{"compound": "oxygen vacancy with incorporated hydrogen near the interface between amorphous SiO₂ and the amorphous InGaZnO₄ beneath it", "system": "distance from interface 1 into the amorphous InGaZnO₄: 6.4 Å", "method": "HSE", "remark": "one site in one model; the defect moves or rebonds away from this site; a lower structure may be missing; the passivant doesn't stay bonded at the defect; includes a wider rearrangement of the stack; an unsure charge correction; its depth differs with its charge; not checked against measurements", "binding energy (positive if bound) relative to interstitial H 6.0 Å into the amorphous InGaZnO4 (Fermi level at the VBM of amorphous InGaZnO4) [eV]": -0.24, "binding energy (positive if bound) relative to interstitial H 6.0 Å into the amorphous InGaZnO4 (Fermi level at mid-gap of amorphous InGaZnO4) [eV]": -0.24, "binding energy (positive if bound) relative to interstitial H 6.0 Å into the amorphous InGaZnO4 (Fermi level at the CBM of amorphous InGaZnO4) [eV]": -0.24}
{"compound": "α-cristobalite SiO₂(101) with a single-silanol density of 4.9 nm⁻²", "system": "band of the bend of OH bonded to Si (mixed with the Si-O stretch of OH bonded to Si; motion of the slab's own bonds; the lower in wavenumber of 2 such; 2 modes per cell) at the reacting site before the step O-HfCl3* + glycol → O-HfCl2(OCH2CH2OH)* + HCl (earlier: HfCl4 binds at O-H and loses Cl as HCl), 1.6 nm² supercell", "method": "GGA-PBEsol", "remark": "such values missed their lab check in r2SCAN+rVV10; less sure, as it couples to atoms that were held", "harmonic wavenumber (intensity-weighted mean) [cm-1]": 842}
{"compound": "m-Hf₀.₅Zr₀.₅O₂ in P21/c with Se replacing anions on 6.25% of anion sites", "system": "σ = 0, single SQS configuration, Hf₁₆Zr₁₆O₆₀Se₄", "method": "r2SCAN+rVV10", "remark": "not checked against measurements", "shortest edge of the pseudocubic cell [Å]": 5.206, "middle edge of the pseudocubic cell [Å]": 5.244, "longest edge of the pseudocubic cell [Å]": 5.295}
{"compound": "bare Mo(110)", "system": "band of the symmetric C-H stretch of CH3 bonded to O (one mode per cell) at the reacting site before the step OMe* → H2C=O* + H* (earlier: OMe is adsorbed alone), 1.1 nm² cell", "method": "GGA-PBEsol", "remark": "such values missed their lab check in r2SCAN+rVV10", "harmonic wavenumber [cm-1]": 2932}
{"compound": "solid In(C8H18PS2)3 (C8H18PS2 has SMILES CC(C)CP(=S)([S-])CC(C)C)", "system": "2 formula units per primitive cell of the R3̄ molecular crystal", "method": "rev-vdW-DF2", "remark": "this method missed its lab check on differences between like compounds; probably too high, as the crystal has no thermal expansion or disorder", "sublimation entropy at 298 K and 1 bar [J/(mol K)]": 287}
{"compound": "wurtzite GaN", "space_group": "P63mc", "system": "Fe on Ga's site next to Ge on Ga's site, charge 0, spin 2, about C1 symmetry, nucleus: Ge with 4 N at 1.83 to 1.89 Å, part of the defect, 3.22 Å from the atom with the most spin", "method": "HSE", "remark": "the isotropic part lacks core polarization", "isotropic ⁷³Ge hyperfine coupling a [MHz]": 0.10, "axial ⁷³Ge hyperfine coupling b (A∥ = a + 2b) [MHz]": -0.06}
{"compound": "yttrium-doped o-HfO₂ (Pbcn), dopant content 6.25% of cation sites, compensating oxygen-vacancy content 1.56% of oxygen sites", "system": "epitaxial constraint: polar phase (001), biaxial strain -3%, orientation of lowest energy for this phase, 1 SQS, Hf₃₀Y₂O₆₃", "method": "r2SCAN+rVV10", "remark": "not checked against measurements", "calculated band gap (counting any defect levels) [eV]": 3.78}
{"compound": "attack of aqueous F⁻, accompanied by NH₄⁺, on SiGe (modeled by the SiH₂(OH)-GeH₃ cluster) with rupture of the Si–Ge bond", "system": "extra explicit H2O: 3, etchant: 1 mol/L, preassociated, mechanism: associative", "method": "r2SCAN-D4/SMD//B3LYP-D4", "remark": "this method missed its lab check", "Gibbs energy of the product complex relative to the separated reactants (25 °C) [kJ/mol]": -63.1}
{"compound": "thermal ALD of Co on Co(0001) from Co(CO)3(NO), then CH3CH(CH3)OH", "system": "doses: 10 Pa for 2 s then 100 Pa for 10 s, with 5 s purges", "method": "a mean-field microkinetic model on r2SCAN+rVV10//rev-vdW-DF2 (worse than guessing on published processes)", "remark": "this model missed its lab check; the model has no sink for the precursor's carbon, so any that stays limits growth; unlimited, CVD-like growth from an endless supply of gas, with solid C favoured", "net Co growth per cycle (300 °C) [atoms/nm²]": 2300, "net Co growth per cycle (400 °C) [atoms/nm²]": 47000}
{"compound": "bare Ta(110)", "system": "C atom (in C4H12NSi; bonded to 3 H and N; one of 2 alike) of reacted SiMe2(NMe2)2 (split into C4H12NSi (on Ta), C2H5N (on Ta) and H (on Ta)), coverage 0.81 per nm²", "method": "r2SCAN+rVV10", "remark": "other products may be lower", "shortest bond length C-H [Å]": 1.09, "longest bond length C-H [Å]": 1.10, "bond length C-N [Å]": 1.48, "height above the adsorbate-free surface's top heavy atom [Å]": 3.3}
{"compound": "cubic indium sesquioxide", "system": "complex formed by an oxygen interstitial and a hafnium-for-indium substitution, charge 0, spin 1/2, on the In site with 6 O at a mean 2.19 Å, about C1 symmetry, nucleus: In with 6 O at 2.13 to 2.27 Å, 3.11 Å from the atom with the most spin", "method": "HSE", "remark": "this charge is never the stable one; the isotropic part lacks core polarization", "principal ¹¹⁵In hyperfine value (smallest in size) [MHz]": -45.1, "principal ¹¹⁵In hyperfine value (middle in size) [MHz]": -45.7, "principal ¹¹⁵In hyperfine value (largest in size) [MHz]": -49.3}
{"compound": "β-gallia", "space_group": "C2/m", "system": "calcium-for-gallium substitution, charge +1, spin 1, on the Ga site with 6 O at a mean 2.00 Å, about C1 symmetry, nucleus: Ca with 6 O at 2.16 to 2.31 Å, part of the defect, 2.31 Å from the atom with the most spin", "method": "r2SCAN on HSE06 geometries", "remark": "the isotropic part lacks core polarization", "isotropic ⁴³Ca hyperfine coupling a [MHz]": 1.99, "axial ⁴³Ca hyperfine coupling b (A∥ = a + 2b) [MHz]": -0.26}
{"compound": "(2×1)-reconstructed Ge(100) with OH/H-capped dimers (one of each per dimer, every OH on the same side of the row) after OH→Cl exchange of 2.3 per nm²", "system": "removal of one surface atom as GeCl2(g), surface unit cell of 1.28 nm²", "method": "rev-vdW-DF2//r2SCAN+rVV10", "remark": "not checked against measurements; an upper bound", "removal energy (at the easiest site found, with any ligands taken from the surface) [eV]": 2.89}
{"compound": "gaseous NH2F", "system": "name: fluoroamine", "method": "G0W0@ωB97X-D3(BJ)//ωB97X-D3(BJ)", "remark": "not checked against measurements", "binding energy of occupied level 6 (counted from the highest, with levels of like energy grouped) [eV]": 27.7, "binding energy of occupied level 7 (counted from the highest, with levels of like energy grouped) [eV]": 38.3}
{"compound": "ferroelectric orthorhombic hafnium dioxide", "system": "complex formed by a titanium-for-hafnium substitution and an aluminum-for-hafnium substitution, charge 0, spin 1/2, about C1 symmetry, nucleus: Hf with 7 O at 2.06 to 2.32 Å, 3.54 Å from the atom with the most spin", "method": "DD-PBE0 on HSE06 geometries", "remark": "a lower, rearranged state exists; the electron may be partly the host's own", "net spin on the atom (in its Voronoi cell) [electrons]": -0.001}
{"compound": "amorphous InGaZnO₄ surface model (OH coverage = 6.9 nm⁻²)", "system": "band of the O-H stretch of weakly hydrogen-bonded OH bonded to Ga (one mode per cell) at the reacting site before the step O-H* + Si2Cl6 → O-Si(SiCl3)Cl2* + HCl (SiCl3 = trichlorosilyl), 1.2 nm² supercell", "method": "GGA-PBEsol", "remark": "one small patch, and a learned potential made the glass", "mean length of the stretching bonds [Å]": 0.985}
{"compound": "a single Cu adatom on one layer of pseudomorphic Cu on Pt(111)", "method": "transition-state theory on RPBE with r2SCAN+rVV10's prefactor", "remark": "not checked against measurements; the added element's arrangement is assumed; the prefactor is assumed, and may be tenfold off", "rate per path of exchange with a surface atom (25 °C) [s⁻¹]": 650, "rate per path of exchange with a surface atom (100 °C) [s⁻¹]": 55000, "rate per path of exchange with a surface atom (250 °C) [s⁻¹]": 8.6e+06, "rate per path of exchange with a surface atom (400 °C) [s⁻¹]": 1.4e+08}
{"compound": "gas-phase Ta(CH₃O)₅ + SiH₂Cl₂ ligand-exchange product complex before dissociation into Ta(CH₃O)₄Cl and SiH₂ClOCH₃", "system": "singlet state", "method": "PBE0-D3(BJ)//ωB97X-D3(BJ)", "remark": "not checked against measurements", "enthalpy at 298 K relative to the separated reactants [kJ/mol]": -115.8}
{"compound": "one Mg atom on free-standing pristine monolayer GaS", "method": "HSE06+rVV10 on r2SCAN+rVV10 geometries", "remark": "the same calculation in r2SCAN+rVV10 missed its lab check; the highest hop lies on one face, not in the crossing", "energy relative to the free atom (at the transition state for passing through) [eV]": 1.28}
{"compound": "amorphous multicomponent oxide with In, Ga and Zn cations in a mole ratio of 1:1:2", "system": "O atom (bonded to 1 Ga and 2 Zn; 3.37 Å from the defect) at interstitial H (charge -1; as H on metal; nearest metals Zn at 1.6 Å, Zn at 1.9 Å, Ga at 2.5 Å, Zn at 2.6 Å and Ga at 3.0 Å)", "method": "r²SCAN", "remark": "not checked against measurements; a learned potential made the glass; usually not the lowest form at this charge; without the cell's charged background, about 0.2 eV higher per unit of positive charge; with the core hole its sign may differ", "initial-state O 1s binding-energy shift (relative to its element's mean in the defect-free film) [eV]": 0.12, "initial-state O 1s binding-energy shift (relative to the same atom without the defect) [eV]": 0.05}
{"compound": "carbon-doped AlSb (F-43m) with a dopant concentration of 2.7×10²⁰ atoms/cm³ (1.56% of the antimony replaced)", "system": "ordered doping with neutral centers, lattice parameters constrained to undoped r2SCAN+rVV10 values, excluding spin-orbit coupling", "method": "LAK on r2SCAN geometries", "remark": "not checked against measurements", "Fermi level below the valence band edge (undoped host with as many holes in jellium) [eV]": 0.115}
{"compound": "cubic gallium(III) arsenide", "system": "complex formed by an oxygen-for-arsenic substitution and a magnesium-for-gallium substitution, defect charge 0, Cs point symmetry", "method": "HSE06 at r2SCAN's lattice", "mean distance from O to 2 Ga neighbours (for the defect's O, 64-site cell, one k-point) [Å]": 1.958, "bond length Mg-O (at the defect, 64-site cell, one k-point) [Å]": 2.012}
{"compound": "C₆H₆(ads) → CHCHCHCHCHCH(ads) on Rh(100)", "method": "RPBE//rev-vdW-DF2", "remark": "not checked against measurements", "reaction energy (each species adsorbed separately) [eV]": 0.85}
{"compound": "gas-phase ligand exchange Ti(CH3)2Cp2 + AlH3 → TiH(CH3)2Cp + AlH2Cp", "method": "ωB97M-V//ωB97X-D3(BJ)", "remark": "not checked against measurements", "transition-state enthalpy at 298 K (relative to the separated reactants, singlet path, step 1 of 2) [kJ/mol]": 38.0}